{"compound": "tetragonal magnesium zinc selenide (MgZnSe₂)", "space_group": "P4̄m2, No. 115", "system": "Ti at the Zn position (Ti_Zn), alloy with ordered site occupancies", "method": "r²SCAN+rVV10", "Ti–Se nearest-neighbour bond length for charge 0 [Å]": 2.58, "displacement of Ti from the lattice site in charge state 0 [Å]": 0.00}